Computed values

Crystal, Space group, System, Functional, Remark, Result, experiment
InGa3As4, P-4m2, -, GFN1-xTB (tight binding), -, bulk modulus B 60 GPa, -
tetragonal PbTiO3, P4mm, -2% biaxial strain in the (001) plane, DFT-PBE, -, a 3.765 Å; c-axis lattice parameter 4.941 Å; density 7.186 g/cm³; ⟨d_NN⟩ 1.986 Å; shortest Ti–X distance (X in the first shell) 1.755 Å; longest center-to-vertex distance in the Ti coordination polyhedron 1.755 Å, "unstrained PbTiO3 (macedonite, P4mm): a = 3.898, c = 4.151 Å; unstrained PbTiO3 (tetragonal, P4mm): density 7.999 g/cm³ (single crystal)"
LuGaYN3, "Imm2, No. 44", -, PBE0@PBE, -, theoretical band gap 2.90 eV, -
Ga6AlP2As5, R3m, +1% uniaxial strain along [0001], DFT (LDA), -, hole effective mass (harmonic mean over directions) 0.122 m_e, -
Sr2Mn2Ni5F18, "P-1, No. 2", -, PBE+U, -, heat of formation -2.88 eV/atom, -
CoAuSn8, C222, -, MACE-MPA-0 (machine-learned potential), -, G_H 17.55 GPa; Hill-averaged Young's modulus 47.66 GPa, -
Ba2HgFeS4, P4/mmm, -, HSEsol, -, maximum local spin moment 3.412 Bohr magnetons, -
chalcopyrite MgSiAs2, -, -, DFT-PBE, -, lowest optical-branch frequency at the BZ center (negative for an imaginary mode) 76.24 cm⁻¹, -
cubic double perovskite Cs2AgInBr6, -, -, DFT-PBEsol, doubtful, polycrystalline P-wave velocity 2.777 km/s; transverse sound velocity v_t of the polycrystalline aggregate 1.196 km/s; Debye temperature from elastic constants 126.1 K, -
Ru4CoNiAl6, "Cmmm, No. 65", +1% (001) biaxial strain, DFT-PBEsol, -, longest center-to-vertex distance in the Ni coordination polyhedron 2.966 Å; lattice strain perpendicular to the (001) planes -0.913 %, -
HfMoN2, "P-3m1, No. 164", -, DFT-PBE, -, heat of formation -0.86 eV/atom, -
B1 InSe, -, -, PBEsol+D3(BJ), -, theoretical band gap 0.00 eV, InSe (γ (InSe-I)): band gap 1.27 eV (298 K)
Ba2TiSnO6, "Pmm2, No. 25", -, DFT-PBE, without LO-TO splitting, top zone-centre optical mode 655 cm⁻¹, -
Ge2Ga2Te5, "P-3m1, No. 164", -, rVV10, doubtful, N(E) within ~0.2 eV of E_F 0.450 states/eV per atom, -
ordered Sn0.2Si0.8C, "P3m1, No. 156", -, GFN1-xTB (tight binding), -, transverse sound velocity v_t of the polycrystalline aggregate 5.418 km/s; Debye temperature from elastic constants 789.7 K, -
BaSrHfSnO6, "Pmmm, No. 47", -, DFT-r2SCAN, -, conduction-band effective mass 0.36 m_e, -
RuRh3Co2, "C2/m, No. 12", +2.4% (001) biaxial strain, DFT-PBEsol, doubtful, ΔE vs. the undeformed cell 24.28 meV/atom, -
SnCdO2, "P4mm, No. 99", -, r2SCAN+D3(BJ), -, conduction-band effective mass 0.37 m_e, -
VSSe, -, "2D sheet, in-plane ε_xx = ε_yy = -0.5%", DFT-PBEsol, -, theoretical band gap 0.00 eV, -
ordered Hf1.5Zr1.5N2O3, "Cm, No. 8", [001]–[100] shear strain: +0.75%, DFT-PBEsol, -, conduction-band effective mass 1.00 m_e, -
ordered Sc0.5Ga0.5N, "P3m1, No. 156", -, DFT-PBEsol, without LO-TO splitting, top zone-centre optical mode 617 cm⁻¹, -
RuW7, "Im-3m, No. 229", under uniaxial strain of -1.6% in the [111] direction, CHGNet 0.3.0 (machine-learned potential), -, ΔE vs. the undeformed cell 3.263 meV/atom; tension-positive uniaxial stress -4.179 GPa, -
LaCu2Ge2, I4/mmm, -, WC, -, heat of formation -0.60 eV/atom, -
MgHgZnS3, "P3m1, No. 156", "biaxially strained by -2.4% in the (0001) plane, cell otherwise fixed", DFT-PBEsol, -, ΔE vs. the undeformed cell 12.22 meV/atom; mean biaxial stress (tension positive) -3.686 GPa, -